DFT results

crystal, space group, case, functional, result
Ba2CuS3, "P-6, #174", pressurized to 6 GPa, DFT (PBEsol), magnetization M 0.0 Bohr magnetons per atom
palladium, -, -, DFT (PBE), N(E) within ~0.2 eV of EF 2.105 states/eV per atom; avg. Fermi velocity vF 2.918 10⁵ m/s
Si11C, "Pm, #6", -0.5% equibiaxial strain in (001), DFT-LDA, N(E) within ~0.4 eV of EF 0.064 states/eV per atom
NaYF4, R-3m, -, revTPSS, calculated lowest direct band-gap energy E_dir 7.089 eV
YInN2, R-3m, -, DFT (PBEsol), CBM effective mass 0.18 m_0
Ni2CuIn, "Amm2, #38", -, DFT (PBEsol), mass density 9.592 g/cm³; average nearest-neighbor distance 2.522 Å; a-axis lattice constant 4.230 Å; b-axis length 5.259 Å; c-axis lattice parameter 9.206 Å; average distance from the In site to its 12 nearest neighbors 2.652 Å
MnFePtCo9, "P3m1, #156", -, DFT (PBE), magnetization M 1.7 Bohr magnetons per atom
Pt2PdNiSi4, "Pm, #6", -, MACE-MPA-0 (machine-learned potential), lowest q = 0 optical phonon frequency ν_opt (minus sign if imaginary) 56.36 cm⁻¹
Zn7SSe6, Imm2, "+2.4% uniaxial strain along [100], other dimensions held", Stillinger-Weber (force field), strain energy per atom 4.235 meV per atom; tension-positive uniaxial stress 2.573 GPa
AlCo, "R-3m, #166", -, r2SCAN meta-GGA, magnetization M 0.5 Bohr magnetons per atom
RuNbO4, "Cmmm, #65", -, SCAN, total DOS at the Fermi energy 0.477 states/eV per atom; spin polarisation in the vicinity of the Fermi level -70.94 %; largest local spin magnetic moment μ_spin 0.818 μB
Ga4Te2SeS, "P3m1, #156", P3m1 atomic arrangement with 12% mixed pairs, PBE+D3(BJ), calculated VBM–CBM gap 0.4 eV